Formula; Symmetry; System; Method; Result
monoclinic Si8GeCSn6; Cm; +2.4% [001] uniaxial strain, lateral dimensions fixed; DFT (PBE); "average nearest-neighbour interatomic distance 2.385 Å; shortest C–neighbor distance in the first coordination shell 2.022 Å; longest C–X distance (X = first-shell neighbor) 2.366 Å"
cubic BaZrO3; Pm-3m; +2% biaxial strain in the (110) plane, other dimensions held; DFT (PBEsol); "average nearest-neighbour interatomic distance 2.290 Å; shortest Zr–neighbor distance in the first coordination shell 2.116 Å; longest Zr–X distance (X = first-shell neighbor) 2.137 Å"
trigonal TaW2MoN4; P3m1; ε_biax = +2.4% in the (0001) plane, all other strains zero; DFT (PBEsol); "average nearest-neighbour interatomic distance 1.996 Å; shortest W–neighbor distance in the first coordination shell 1.975 Å; longest W–X distance (X = first-shell neighbor) 2.110 Å"
tetragonal RuCoNi; I4mm; at the lattice parameters of FeCoNi; DFT (PBEsol); "average nearest-neighbour interatomic distance 2.443 Å; average of the 12 shortest interatomic distances from the Ru site 2.483 Å"
tetragonal ordered Ge2.5Si0.5N4; I-4; +2.25% [100]/[001] shear strain; DFT (PBE); "average nearest-neighbour interatomic distance 1.818 Å; shortest Ge–neighbor distance in the first coordination shell 1.843 Å; longest Ge–X distance (X = first-shell neighbor) 1.888 Å"
tetragonal Co2PtPdSi2; P-4m2; +4.5% [001] uniaxial strain, lateral dimensions fixed; DFT (PBE); "average nearest-neighbour interatomic distance 2.386 Å; shortest Pd–neighbor distance in the first coordination shell 2.528 Å; longest Pd–X distance (X = first-shell neighbor) 2.853 Å"
monoclinic YIn5N6; P2/m; at the lattice parameters of YSc5N6; DFT (PBEsol); "average nearest-neighbour interatomic distance 2.246 Å; average of the 6 shortest interatomic distances from the In site 2.262 Å"
tetragonal RbScCuN2; P-4m2; +5.4% [100]/[001] shear strain; DFT (PBE); "average nearest-neighbour interatomic distance 2.292 Å; shortest Sc–neighbor distance in the first coordination shell 2.104 Å; longest Sc–X distance (X = first-shell neighbor) 2.107 Å"
orthorhombic TaNb2Ru9; Cmmm; ε_biax = +1.6% in the (100) plane, all other strains zero; DFT (r2SCAN); "average nearest-neighbour interatomic distance 2.737 Å; shortest Nb–neighbor distance in the first coordination shell 2.740 Å; longest Nb–X distance (X = first-shell neighbor) 2.785 Å"
NiCuAl2; R3m; on the lattice of AgCuAl2; DFT (PBE); "average nearest-neighbour interatomic distance 2.591 Å; average of the 12 shortest interatomic distances from the Ni site 2.733 Å"
LuAlP2; P3m1; on the lattice of ScAlP2; DFT (PBEsol); "average nearest-neighbour interatomic distance 2.388 Å; average of the 4 shortest interatomic distances from the Lu site 2.553 Å"
monoclinic ordered Sn0.4Ge0.6Te; C2/m; +1.2% [100]/[010] shear strain; DFT (PBE); "average nearest-neighbour interatomic distance 3.016 Å; shortest Te–neighbor distance in the first coordination shell 2.986 Å; longest Te–X distance (X = first-shell neighbor) 3.191 Å"
hexagonal LuOs3B2; P6/mmm; ε_biax = +1.6% in the (10-10) plane, all other strains zero; DFT (r2SCAN); "average nearest-neighbour interatomic distance 2.353 Å; shortest B–neighbor distance in the first coordination shell 2.211 Å; longest B–X distance (X = first-shell neighbor) 2.212 Å"
orthorhombic Cu2CoSnSe4; Fmm2; +0.75% [100]/[010] shear strain; DFT-LDA; "average nearest-neighbour interatomic distance 2.329 Å; shortest Cu–neighbor distance in the first coordination shell 2.351 Å; longest Cu–X distance (X = first-shell neighbor) 2.354 Å"
trigonal GaNO4; P3_221; at the lattice parameters of AlNO4; DFT (PBE); "average nearest-neighbour interatomic distance 1.465 Å; average of the 4 shortest interatomic distances from the Ga site 1.886 Å"
cubic Rb2AgYCl6; Fm-3m; at the lattice parameters of Rb2AgSbCl6; DFT (r2SCAN); "average nearest-neighbour interatomic distance 2.849 Å; average of the 6 shortest interatomic distances from the Y site 2.614 Å"
cubic MgAg3; Pm-3m; at the lattice parameters of MgPd3; DFT (r2SCAN); "average nearest-neighbour interatomic distance 2.781 Å; average of the 12 shortest interatomic distances from the Ag site 2.781 Å"
monoclinic Mg6O5S; P2/m; -2.25% [010] uniaxial strain, lateral dimensions fixed; DFT (PBEsol); "average nearest-neighbour interatomic distance 2.116 Å; shortest Mg–neighbor distance in the first coordination shell 2.057 Å; longest Mg–X distance (X = first-shell neighbor) 2.345 Å"
HfTiN2; P-6m2; +0.75% shear strain between [11-20] and [1-100]; DFT (r2SCAN); "average nearest-neighbour interatomic distance 2.178 Å; shortest Ti–neighbor distance in the first coordination shell 2.165 Å; longest Ti–X distance (X = first-shell neighbor) 2.179 Å"
orthorhombic ordered Hf0.75Zr0.25O2; Amm2; +1.8% [010]/[100] shear strain; DFT (PBE); "average nearest-neighbour interatomic distance 2.074 Å; shortest O–neighbor distance in the first coordination shell 2.071 Å; longest O–X distance (X = first-shell neighbor) 2.082 Å"
cubic RhAl; Pm-3m; at the lattice parameters of NiAl; DFT (r2SCAN); "average nearest-neighbour interatomic distance 2.478 Å; average of the 8 shortest interatomic distances from the Rh site 2.478 Å"
orthorhombic In3GaN3As; Amm2; +1.5% [001]/[100] shear strain; DFT (PBEsol); "average nearest-neighbour interatomic distance 2.121 Å; shortest In–neighbor distance in the first coordination shell 2.183 Å; longest In–X distance (X = first-shell neighbor) 2.293 Å"
spinel MgGa2O4; Fd-3m; ε_biax = +4.5% in the (001) plane, all other strains zero; DFT-LDA; "average nearest-neighbour interatomic distance 2.001 Å; shortest Mg–neighbor distance in the first coordination shell 2.031 Å; longest Mg–X distance (X = first-shell neighbor) 2.031 Å"
α-ThSi2-type LaSi2; I4_1/amd; +6.75% [110]/[001] shear strain; DFT (r2SCAN); "average nearest-neighbour interatomic distance 2.587 Å; shortest Si–neighbor distance in the first coordination shell 2.333 Å; longest Si–X distance (X = first-shell neighbor) 2.482 Å"